DFT results

According to MS-PBEl, the neutral hydrogen interstitial (H$_{i}$) in TaSi$_{2}$C$_{3}$ (space group I$\bar{4}$m2) (periodic cell with 30 atoms) has an average DOS within approximately ±0.4 eV of the Fermi level of 0.285 states/eV per atom.
At the r²SCAN-L level, a cobalt-on-copper substitution (Co$_{Cu}$) in LaCu$_{2}$Al$_{3}$ (space group P6/mmm) (site fraction 1/18) shows an average DOS within approximately ±0.4 eV of the Fermi level of 0.346 states/eV per atom.
At the DFT-HSE06 level, a neutral vacancy on the iron sublattice (V$_{Fe}$) in Ta$_{2}$FeB$_{2}$ (space group P4/mbm) (periodic cell with 30 atoms) shows an average DOS within approximately ±0.4 eV of the Fermi level of 0.229 states/eV per atom, a spin polarisation near the Fermi level of 6.96 %, a M$_{tot}$ per cell of 10.99 μ_B and a largest local magnetic moment (spin contribution) of 2.687 μ_B.
According to DFT-HSE06, a nickel-on-iron substitution (Ni$_{Fe}$) in C15 YbFe$_{2}$ (site fraction 1/16) has an average DOS within approximately ±0.4 eV of the Fermi level of 0.702 states/eV per atom, a spin polarisation near the Fermi level of -73.10 %, a M$_{tot}$ per cell of 36.65 μ_B and a largest local magnetic moment (spin contribution) of 2.796 μ_B.
According to mBEEF, a tin-on-zinc substitution (Sn$_{Zn}$) in Mg$_{4}$Au$_{2}$Zn (space group R$\bar{3}$m) (site fraction 1/7) has an average DOS within approximately ±0.4 eV of the Fermi level of 0.296 states/eV per atom.
At the rVV10 level, Ga substituting for Sn (next to 3 S and 3 Se) in V2Sn2S5Se3 (space group Pm) (1 in 4) (remark: doubtful: the cells may differ in a second way, such as a distortion that only some of them made, so their differences needn't come from the stated change) shows an average DOS within approximately ±0.4 eV of the Fermi level of 0.522 states/eV per atom, a spin polarisation near the Fermi level of 43.28 %, a M$_{tot}$ per cell of 2.808 μ_B and a largest local magnetic moment (spin contribution) of 0.892 μ_B.
At the rev-vdW-DF2 level, As substituting for P in FePdP (space group P4/nmm) (1 in 8) shows an average DOS within approximately ±0.4 eV of the Fermi level of 0.930 states/eV per atom, a spin polarisation near the Fermi level of -34.55 %, a M$_{tot}$ per cell of 4.565 μ_B and a largest local magnetic moment (spin contribution) of 0.559 μ_B.
At the DFT-r2SCAN level, Pt12AlGa3 (space group P-42m) shows an average DOS within approximately ±0.4 eV of the Fermi level of 0.503 states/eV per atom and a mixing enthalpy with respect to I4/mcm Pt$_{3}$Al and I4/mcm Pt$_{3}$Ga of -0.217 meV per atom.